Simulation summary

Task: estimate the r2SCAN+rVV10 result for non-crystalline Zn16.3In11.4Hf7.3Ge5.7O59.3 (remark: a learned potential made the glass; this method failed its lab check; its conductivities tend to be low).
Answer: kAF (T = 600 K) 0.843 W/(m K)

Task: estimate the r2SCAN+rVV10 result for non-crystalline Ta17.3Nb9.5Zr2O71.1 (remark: a learned potential made the glass; this method failed its lab check; its conductivities tend to be low).
Answer: kAF (T = 100 K) 0.356 W/(m K), kAF (T = 150 K) 0.479 W/(m K), kAF (T = 200 K) 0.567 W/(m K), kAF (T = 250 K) 0.630 W/(m K), kAF (T = 400 K) 0.740 W/(m K) and kAF (T = 500 K) 0.776 W/(m K)

Q: What does r2SCAN+rVV10 give for non-crystalline Zn27.6W8.1In4.9O59.3 (remark: a learned potential made the glass; this method failed its lab check; its conductivities tend to be low)?
A: The kAF (T = 100 K) is 0.381 W/(m K), the kAF (T = 150 K) is 0.481 W/(m K), the kAF (T = 200 K) is 0.546 W/(m K), the kAF (T = 250 K) is 0.590 W/(m K), the kAF (T = 400 K) is 0.659 W/(m K) and the kAF (T = 500 K) is 0.681 W/(m K).

Q: What does r2SCAN+rVV10 give for amorphous Zr36Hf26Al23Y15 oxide (remark: a learned potential made the glass; this method failed its lab check; its conductivities tend to be low)?
A: The kAF (T = 100 K) is 0.422 W/(m K), the kAF (T = 150 K) is 0.600 W/(m K), the kAF (T = 200 K) is 0.732 W/(m K), the kAF (T = 250 K) is 0.827 W/(m K), the kAF (T = 400 K) is 0.981 W/(m K) and the kAF (T = 500 K) is 1.03 W/(m K).

Task: estimate the r2SCAN+rVV10 result for non-crystalline Hf13.9Zr12.2Al8.7O65.2 (remark: a learned potential made the glass; this method failed its lab check; its conductivities tend to be low).
Answer: kAF (T = 600 K) 1.08 W/(m K)

Task: estimate the r2SCAN+rVV10 result for non-crystalline germanium-tellurium (17 at.% Ge and 83 at.% Te) (remark: a learned potential made the glass; this method failed its lab check; its conductivities tend to be low).
Answer: kAF (T = 100 K) 0.121 W/(m K), kAF (T = 150 K) 0.125 W/(m K), kAF (T = 200 K) 0.126 W/(m K), kAF (T = 250 K) 0.127 W/(m K), kAF (T = 400 K) 0.128 W/(m K) and kAF (T = 500 K) 0.128 W/(m K)

Task: estimate the r2SCAN+rVV10 result for amorphous Ge14Se47Te39 (remark: a learned potential made the glass; this method failed its lab check; its conductivities tend to be low).
Answer: kAF (T = 600 K) 0.131 W/(m K)

Task: estimate the r2SCAN+rVV10 result for non-crystalline (Hf0.18Ti0.07Te0.75)O2 (remark: a learned potential made the glass; this method failed its lab check; its conductivities tend to be low).
Answer: kAF (T = 600 K) 0.611 W/(m K)

Q: What does r2SCAN+rVV10 give for amorphous Hf76Ti13La11 oxide (remark: a learned potential made the glass; this method failed its lab check; its conductivities tend to be low)?
A: The kAF (T = 600 K) is 0.989 W/(m K).

Task: estimate the r2SCAN+rVV10 result for amorphous Al46Zr38Hf16 oxide (remark: a learned potential made the glass; this method failed its lab check; its conductivities tend to be low).
Answer: kAF (T = 600 K) 1.23 W/(m K)

Task: estimate the r2SCAN+rVV10 result for non-crystalline Si25.3Zr5.7B2.7O66.2 (remark: a learned potential made the glass; the cells have voids; this method failed its lab check; its conductivities tend to be low).
Answer: kAF (T = 100 K) 0.397 W/(m K), kAF (T = 150 K) 0.533 W/(m K), kAF (T = 200 K) 0.626 W/(m K), kAF (T = 250 K) 0.694 W/(m K), kAF (T = 400 K) 0.817 W/(m K) and kAF (T = 500 K) 0.863 W/(m K)

Task: estimate the r2SCAN+rVV10 result for non-crystalline germanium-selenium-sulfur (5 at.% Ge, 24 at.% Se and 71 at.% S) (remark: a learned potential made the glass; this method failed its lab check; its conductivities tend to be low).
Answer: kAF (T = 600 K) 0.137 W/(m K)

Task: estimate the r2SCAN+rVV10 result for non-crystalline Si:H (5 at.% H, 2.404 g/cm3) (remark: a learned potential made the glass; this method failed its lab check; its conductivities tend to be low).
Answer: kAF (T = 600 K) 0.831 W/(m K)

Q: What does r2SCAN+rVV10 give for non-crystalline Ta15Bi6.1Hf5.7Ti5.1O68.2 (remark: a learned potential made the glass; this method failed its lab check; its conductivities tend to be low)?
A: The kAF (T = 600 K) is 0.814 W/(m K).

Task: estimate the r2SCAN+rVV10 result for non-crystalline indium-tellurium (11 at.% In and 89 at.% Te) (remark: a learned potential made the glass; this method failed its lab check; its conductivities tend to be low).
Answer: kAF (T = 100 K) 0.126 W/(m K), kAF (T = 150 K) 0.130 W/(m K), kAF (T = 200 K) 0.132 W/(m K), kAF (T = 250 K) 0.133 W/(m K), kAF (T = 400 K) 0.134 W/(m K) and kAF (T = 500 K) 0.134 W/(m K)

Q: What does r2SCAN+rVV10 give for non-crystalline Hf19.5Al11.5Zr8.8O33.1N27.1 (remark: a learned potential made the glass; this method failed its lab check; its conductivities tend to be low)?
A: The kAF (T = 600 K) is 0.979 W/(m K).

Q: What does r2SCAN+rVV10 give for non-crystalline Sn24.2Ga6.9Zn5.1O63.8 (remark: a learned potential made the glass; this method failed its lab check; its conductivities tend to be low)?
A: The kAF (T = 100 K) is 0.454 W/(m K), the kAF (T = 150 K) is 0.608 W/(m K), the kAF (T = 200 K) is 0.715 W/(m K), the kAF (T = 250 K) is 0.790 W/(m K), the kAF (T = 400 K) is 0.909 W/(m K) and the kAF (T = 500 K) is 0.945 W/(m K).

Q: What does r2SCAN+rVV10 give for non-crystalline Al24.3Si13.1O62.6 (remark: a learned potential made the glass; this method failed its lab check; its conductivities tend to be low)?
A: The kAF (T = 600 K) is 1.46 W/(m K).

Task: estimate the r2SCAN+rVV10 result for non-crystalline Si29Ca13O31.9N26.1 (remark: a learned potential made the glass; this method failed its lab check; its conductivities tend to be low).
Answer: kAF (T = 600 K) 1.18 W/(m K)

Q: What does r2SCAN+rVV10 give for non-crystalline (Ti0.61Si0.39)O2 (remark: a learned potential made the glass; this method failed its lab check; its conductivities tend to be low)?
A: The kAF (T = 600 K) is 1.16 W/(m K).

Task: estimate the r2SCAN+rVV10 result for an amorphous solid of 64.5% SiO2, 35.5% Na2O by moles (remark: a learned potential made the glass; the cells have voids; this method failed its lab check; its conductivities tend to be low).
Answer: kAF (T = 600 K) 0.789 W/(m K)

Task: estimate the r2SCAN+rVV10 result for amorphous Al54Y24Si17B5 oxide (remark: a learned potential made the glass; this method failed its lab check; its conductivities tend to be low).
Answer: kAF (T = 100 K) 0.445 W/(m K), kAF (T = 150 K) 0.650 W/(m K), kAF (T = 200 K) 0.799 W/(m K), kAF (T = 250 K) 0.907 W/(m K), kAF (T = 400 K) 1.09 W/(m K) and kAF (T = 500 K) 1.15 W/(m K)

Task: estimate the r2SCAN+rVV10 result for non-crystalline Bi27.2Pb10.4Zn5.6O56.8 (remark: a learned potential made the glass; the cells have voids; this method failed its lab check; its conductivities tend to be low).
Answer: kAF (T = 100 K) 0.227 W/(m K), kAF (T = 150 K) 0.289 W/(m K), kAF (T = 200 K) 0.335 W/(m K), kAF (T = 250 K) 0.366 W/(m K), kAF (T = 400 K) 0.414 W/(m K) and kAF (T = 500 K) 0.427 W/(m K)

Task: estimate the r2SCAN+rVV10 result for non-crystalline Ba11.2O61.4Bi9.1Si18.3 (remark: a learned potential made the glass; this method failed its lab check; its conductivities tend to be low).
Answer: kAF (T = 600 K) 0.510 W/(m K)